First-principles data

compound; symmetry; functional; net magnetic moment [μB/atom]
PbLa₂S₄ (lead lanthanum sulfide); I4̄2d; r2SCAN+rVV10; 0.0
ScHfCu2; Fm-3m; r²SCAN; 0.0
ZrSnO3; R-3; HSE06; 0.0
Li5HfTa6O12F3; P-6c2; r²SCAN; 0.0
In2AsTe; R-3m; r2SCAN+rVV10; 0.0
Rb₂MgI₂Cl₂; I4/mmm; r2SCAN+rVV10; 0.0
MgGa₅O₈ (magnesium gallium oxide); P4₃32; r²SCAN; 0.0
L12 PdCu₃; Pm3̄m; r²SCAN; 0.0
Be₃TeO₆; R3̄; r²SCAN; 0.0
YZnGe (yttrium zinc germanide); P6₃/mmc; r²SCAN; 0.0
intermetallic MnNi₆Cu; Fm3̄m; r²SCAN; 0.9
TaAlB4; P6/mmm; PBEsol; 0.0